First-principles data

Calculations on Sn2Pt2S4TeSe3 (Cm) with r²SCAN+rVV10 (remark: doubtful: it includes the strain energy of another functional's geometry) yield a ΔE_mix vs. P2/m SnPtS2Te2 and P2/m SnPtS2Se2 of 2.766 meV atom⁻¹.
Calculations on monoclinic Sn2Pt2S4Te3Se (Cm, No. 8) with SCAN+rVV10 (remark: doubtful: it includes the strain energy of another functional's geometry) yield a ΔE_mix vs. P2/m SnPtS2Te2 and P2/m SnPtS2Se2 of 2.716 meV atom⁻¹.